Calculated properties

According to HSE, monoclinic CaC5H2O4N2·H2O (P2_1/c, no. 14) has a theoretical minimum direct energy gap of 3.90 eV. According to HSE, CuInTeS (I212121) has a theoretical minimum direct energy gap of 0.92 eV, a ρ_calc of 5.44 g/cc and an energy above the lowest-energy combination of other phases of 48 meV atom⁻¹. According to HSEsol, AgGaTe2 (I-42d) has a theoretical minimum direct energy gap of 1.21 eV, a ρ_calc of 6.05 g/cc and an energy above the lowest-energy combination of other phases of -54 meV atom⁻¹. Experimentally, it has a band gap of 1.32 eV (chalcopyrite, 298 K, direct) and a density of 6.05 g/cm³ (chalcopyrite, X-ray). According to HSE, trigonal Sr2BaO3 (P-3m1, no. 164) has a theoretical minimum direct energy gap of 4.15 eV.